DFT results

Crystal & Case & Theory & Remark & Stiffness matrix element C44 [GPa] & Stiffness matrix element C55 [GPa] & Stiffness matrix element C66 [GPa] \\
\hline
polar orthorhombic (Pca21) Hf0.5Zr0.5O2 with Sn on 6.25% of the cation sites and uncompensated vacancies on 1.56% of the O sites & stress-free, one quasi-random Hf15Zr15Sn2O63 cell, single domain, axis 1 the long one and 3 along the polarization as counted from fluorite & r2SCAN+rVV10 & not checked against measurements & 87 & 85 & 121 \\